Task: estimate the DFT-PBEsol result for calcium- and zirconium-codoped wurtzite AlN, with 8.33% and 8.33% of cation sites occupied, respectively (stress-free, one quasi-random Al40Ca4Zr4N48 cell) (remark: the same calculation in HSE06 missed its lab check).
Answer: calculated VBM–CBM gap (counting any defect levels) 2.27 eV